| Crystal | Symmetry | Case | Theory | Remark | Result |
|---|---|---|---|---|---|
| Rb4O8ICl3 | Imm2 | - | MACE-MPA-0 (machine-learned potential) | - | energy of formation -0.89 eV per atom |
| Ni<sub>8</sub>Zr<sub>3</sub>Mg | No. 8 | neutral Zr vacancy (next to 3 Mg, 12 Ni and 1 Zr), simulation box of 36 atoms | r2SCAN | - | density of states within about 0.4 eV of the Fermi level 0.773 states/eV per atom |
| Ni3Sn-type InTi<sub>3</sub> | - | W substitutional on Ti, 1-in-18 replacement | PET-OMat-S (machine-learned potential) | - | substitution energy 0.57 eV |
| Cu<sub>4</sub>Ag<sub>5</sub> | No. 146 | Au substitutional on Ag (site 1 of 3), dopant: Au, 5% | PBEsol | - | density of states within about 0.4 eV of the Fermi level 0.287 states/eV per atom |
| InAl5As4Sb2 | P3m1 | Sn substituting for Al (site 4 of 5), 1 in 20 | PBEsol | doubtful: the moment doesn't fit the electron count, so bands are partly filled on this k-mesh | net spin moment of the cell 0.823 μB; largest spin moment on one atom 0.097 μB |
| Pt5Se8Te2 | P3m1 | I substituting for Se (site 2 of 8), 1 in 32 | rVV10 | - | density of states within about 0.4 eV of the Fermi level 0.384 states/eV per atom |
| MgZr2Mo | P4/mmm | (110) surface, 7.2 Å film | LDA | - | density of states within about 0.2 eV of the Fermi level 1.145 states/eV per atom |
| ordered Ga<sub>0.6</sub>Al<sub>0.4</sub>P<sub>0.4</sub>As<sub>0.6</sub> | No. 5 | Sn substitutional on Ga (next to 3 As and 1 P), 1-in-9 replacement | SevenNet-l3i5 (machine-learned potential) | - | substitution energy 0.75 eV |